DFT results

compound & method & remark & result \\
\hline
Ga2AsP(100) [zincblende (110)]/Si(110) interface & r2SCAN+rVV10 & not checked against measurements & VBO (film relative to the substrate) -0.07 eV; CBO (film relative to the substrate) 0.57 eV \\
crystalline NiPt on amorphous ZrO2 & r²SCAN & a learned potential made the glass & vacuum work function of the separated metal slab 5.112 eV; unrelaxed W_sep 1.431 J m⁻² \\
NiSi2(110) (fluorite type) with a Co(0001) overlayer & r2SCAN+rVV10 & - & interfacial spacing d 1.90 Å \\
film of Ta(110) on Sr2TiO4(001) & r2SCAN+rVV10 & - & closest atomic contact across the interface 2.00 Å; interface dipole potential step ΔV 3.71 eV \\
amorphous Ga0.9Sc0.1O1.5 on 4H-SiC & r2SCAN with hybrid band edges & a learned potential made the glass & hole tunneling barrier 2.534 eV \\
VNi3 on a CdTe(110) substrate & r²SCAN & - & interface energy E_int 1.21 J m⁻² \\
crystalline W3MoC4 on amorphous ZrO2 & r²SCAN & a learned potential made the glass & vacuum work function of the separated metal slab 4.111 eV; unrelaxed W_sep 1.790 J m⁻² \\
film of CdTe(110) on CdZnTe2(100) [zincblende (110)], coincidence cell 3 & r2SCAN+rVV10 & - & W_sep 0.18 J m⁻²; minimum atom–atom separation across the interface 2.85 Å; interfacial dipole shift -0.08 eV \\